Computed values

Calculations on As on Si's site next to interstitial N in 4H-SiC (P63mc) (in its lowest form at each charge) with r2SCAN (remark: not checked against measurements) yield a lowest eigenvalue of the elastic dipole tensor in charge state 0 (positive for lattice expansion) of 5.0 eV, a middle principal value of the elastic dipole tensor P_ij at q = 0 (positive = expands the crystal) of 12.9 eV and a maximum eigenvalue of the elastic dipole tensor P_ij for q = 0 (positive = expansive) of 34.4 eV.